Simulation summary

Ba1 Mg1 O2 (space group #51) / PBEsol (remark: doubtful: the cell and its end members may not have kept one structure) / mixing enthalpy with respect to P63/mmc BaO and P63/mmc MgO: 489.1 meV/atom